Computed values

diamond (carbon), v(C)-N(C) associate, charge 0, spin 1/2, about Cs symmetry, nucleus: C with 4 C at 1.53 to 1.55 Å, 4.41 Å from the atom with the most spin by r2SCAN on HSE06 geometries (remark: may be spin-contaminated; in a test radical the isotropic part was over 25% off the all-electron value) => ¹³C Fermi contact term a -29.8 MHz, dipolar ¹³C hyperfine coupling constant T (A∥ = a_iso + 2T) -4.32 MHz
tungsten diffusing along a symmetric Σ3 (111)[1-10] tilt boundary in FCC iridium by DFT (r2SCAN) (remark: this method missed its lab check) => energy difference between substitutional W and the most stable state of W there 0.00 eV, E(W_Ir + V_Ir pair) − E(most stable W state there) 1.15 eV
Ni(CO)4 on δ-Ni2Si(100) in the b < a < c setting, Ni-terminated, precovered with I (4.8 nm⁻²), periodic surface cell of 1.05 square nanometres by rev-vdW-DF2 (remark: this method missed its lab check on clean surfaces; the layer rearranges into a higher form than its reference, and a lower one may exist; it may split as it lands; an adsorbed state may be short-lived) => adsorption energy penalty vs. the clean surface (positive = weaker binding) 0.02 eV
Al7BN8 (Cm), interstitial Pt, an ordered alloy, in the growth that favours it most, with chemical potentials relative to the elements of -0.25 eV for Pt by r2SCAN with HSE06 band edges (remark: a lower state may be missing; the host itself is unstable; the chemical potentials are unsure; an unsure finite-size correction; not checked against measurements) => charge-state +4 formation energy (EF at the VB maximum) 0.17 eV, charge-state +3 formation energy (EF at the VB maximum) 1.49 eV
zinc-blende InP (F-43m), Os on In's site, net spin 0 μB at charge +1 and 1 μB at charge 0 by DD-r2SCAN (remark: such values missed their lab check) => emission linewidth at 0 K for electron capture by the +1 charge state 0.13 eV, emission linewidth at 0 K for hole capture by the 0 charge state 0.13 eV
H at the Ir/TaN coincidence phase boundary, (111) plane of Ir against the N-terminated (0001) plane of WC-type TaN, areal solute density 1/1.02 nm⁻², commensurate 16:13 surface cells, θ = 13.9°, ε(TaN) = 2.7%, 2.7% by DFT (r2SCAN) (remark: not checked against measurements; an idealized interface, with no sites tried inside the TaN; the fracture surfaces are metastable) => surface segregation energy of an interstitial solute from bulk Ir onto the Ir fracture surface (< 0 when bound) -1.60 eV
vacancy on an O site with H incorporated, near the interface of Al2O3 on GaAs(001) with Ga termination, 0.1 Å into the amorphous Al2O3 from interface 1, the upper cation-terminated (001) face of GaAs against Al2O3 by TASK (remark: one site in one model; shallow levels aren't counted; includes a wider rearrangement of the stack; its depth differs with its charge) => stable defect charge at EF − EV = 0, with EV that of GaAs 3 e, favored charge state under n-type-limit conditions, EF = EC of GaAs -1 e
SiHI2 adsorbed on an IrSi(011) slab (axes b < a < c), Si-terminated and precovered with 7.6 Si per nm², periodic surface cell of 1.57 square nanometres by RPBE//rev-vdW-DF2 (remark: the same calculation in rev-vdW-DF2 missed its lab check on clean surfaces) => E_form (ref. HI(g), SiH4(g), H2(g)) -2.21 eV
fluorinated (-111)-oriented surface of monoclinic-phase HfO2 with fluorine at 18.3 atoms per square nanometre, one impact of a neutral 25 eV Kr atom, projectile launched perpendicular to the surface, aimed to miss fluorine at height 1.0 Å by 1.14 Å and hafnium at depth 0.5 Å by 1.30 Å, 0 K substrate, negative depths lie above the highest host atom by r2SCAN molecular dynamics (remark: the total energy wasn't well conserved; one trajectory, not a mean) => change in potential energy ΔU at t = 1.3 fs -0.02 eV, change in potential energy ΔU at t = 9.8 fs 0.10 eV, change in potential energy ΔU at t = 18.4 fs 1.15 eV, change in potential energy ΔU at t = 27.1 fs 4.00 eV, change in potential energy ΔU at t = 38.7 fs 7.35 eV, change in potential energy ΔU at t = 52.8 fs 11.30 eV
HNMe2 adsorbed on bare β-Si3N4(10-10), coverage 0.76 per nm², intact by ωB97M-V//r2SCAN+rVV10 (remark: not checked against measurements; a bond of the surface opens) => Ead (negative values indicate attraction to the surface) -2.88 eV
the reaction Al(CH3CH(CH2)CH3)2(Cp)* → Al(CH3CH(CH2)CH3)(Cp)* + CH3CH(CH2)CH3* on Al/Cu-terminated θ-CuAl2(101) by harmonic transition-state theory on RPBE//rev-vdW-DF2 => base-10 logarithm of the per-site reverse rate constant in s⁻¹ at 300 °C and unit coverages 4.0, reactive sticking coefficient at 300 °C (log10) -14.2
a-GaZnO (Ga:Zn = 1:1), Zn atom (bonded to 4 O at 1.90 to 2.06 Å) (the lower in coupling of 2 such), sample 3, generated by quenching, no defect introduced by r2SCAN with semicore states (remark: such values missed their lab check; a learned potential made the glass) => C_Q(⁶⁷Zn) -27.3 MHz
C on Hf's site near the interface of amorphous HfO2 on amorphous InGaZn4O7, 1.2 Å into the amorphous HfO2 from interface 1, at a site bonded to 5 O by hybrid DFT (HSE06) (remark: one site in one model; a metastable level; includes a wider rearrangement of the stack; this method missed its lab check; includes rebonding) => vertical charge transition level above the VBM of amorphous InGaZn4O7 (charge +1 → 0) 3.28 eV, lattice relaxation energy following the vertical +1 → 0 transition 2.32 eV, mass-weighted structural difference between the equilibrium geometries in charge states +1 and 0 22.0 amu^½ Å
otherwise clean (110)-oriented GaAs surface, reaction CH3* → CH2* + H* (decomposition of an adsorbed fragment; the group's H moves to a surface Ga atom that is two bonds from its site, and its C atom bonds to a surface As atom that is bonded to its site) at two bonded surface atoms (Ga-CH3 and As-H), 1.35 nm² simulation cell by RPBE//r2SCAN+rVV10 (remark: r2SCAN+rVV10 missed its lab check on barriers) => activation energy 3.20 eV, Ea,rev 1.79 eV
Si(100)-(2×1), with one OH and one H on each dimer, and every OH on the same side of the row, band of the bend of OH bonded to Si (mixed with the Si-O stretch of OH bonded to Si; 2 modes per cell) at the reacting site before the step O-H* + Hf(NEtMe)4 → O-Hf(NEtMe)3* + HNEtMe, 1.2 nm² cell by rev-vdW-DF2 => intensity-weighted band centre (harmonic) 889 cm-1
SiO2(101) (α-cristobalite, 4.9 single silanols/nm²), band of the bend of OH bonded to Si (mixed with the Si-O stretch of OH bonded to Si; motion of the slab's own bonds; the higher in wavenumber of 2 such; one mode per cell) at the reacting site before the step O-MoOCl3* + NH3 → O-MoOCl2(NH2)* + HCl (earlier: MoOCl4 binds at O-H and loses Cl as HCl), slab model with a cell area of 1.6 nm² by rev-vdW-DF2 (remark: not checked against measurements) => infrared intensity I⊥ (per cell, field perpendicular to the surface plane) 100 km/mol